orthorhombic CeNiAl₂ [Cmcm, No. 63] / r²SCAN / magnetic moment 0.20 μ_B/atom
orthorhombic YRu₂GaC [Cmcm, No. 63] / GGA-PBEsol / density of states within about 0.2 eV of the Fermi energy 0.850 states/eV per atom
tetragonal LaBi₂O₄Cl [P4/mmm, No. 123], -0.5% biaxial strain in the (001) plane / r²SCAN / εzz (z normal to the (001) plane) 0.373 %
rhombohedral SrTiF₆ [R3̄m, No. 166] / vdW-DF2 / computed Eg (direct) 4.091 eV
hexagonal ZrNi₂Cu₃ [P6/mmm, No. 191] / PET-OMat-S (machine-learned potential) / E_f -0.18 eV per atom
tetragonal Ti₂MnIn [P4/mmm, No. 123], at 8 GPa / MACE-MPA-0 (machine-learned potential) / V/N 15.0 Å^3/atom
Cs2CdSnTeSe3 [Cm] / r²SCAN / E_f -0.96 eV per atom
ZnIn2S2TeSe [P1] / HSE / E_f -0.67 eV per atom
rhombohedral CsBiS₂ [R3m, No. 160] / RPA@r2SCAN (remark: doubtful: it includes the strain energy of another functional's geometry) / E_f -0.96 eV per atom
trigonal Rh₅PtNi₄ [P3m1, No. 156], -1.2% uniaxial strain along [0001] / HSE12 (remark: doubtful: the cells may be in different spin or electronic states, so their differences needn't come from the stated change) / magnetic moment 1.04 μ_B/atom
tetragonal Ga₅P₂AsSb₂ [I4̄m2, No. 119], -1% biaxial strain in the (001) plane / r²SCAN / a-axis length 4.038 Å / c-axis lattice parameter 29.06 Å / ρ 5.110 g/cc / average nearest-neighbor distance 2.466 Å / minimum first-shell distance around Sb 2.585 Å / distance from Sb to its farthest first-shell neighbor 2.593 Å
GaAl3P3Bi [R3m] / HISS+SOC / incompressibility 80 GPa
Ru3Ni5 [Cmmm] / TM (remark: doubtful: it includes the strain energy of another functional's geometry) / E_f 0.15 eV per atom
tetragonal MgSnO₂ [I4mm, No. 107] / DD-RSH-CAM / computed Eg (direct) 3.902 eV
TiCrB4 [P6/mmm], on the lattice of MnCrB4 / r²SCAN / computed electronic band gap 0.00 eV
orthorhombic AuS₂I [C222₁, No. 20] / r2SCAN+D3(BJ) / computed electronic band gap 0.84 eV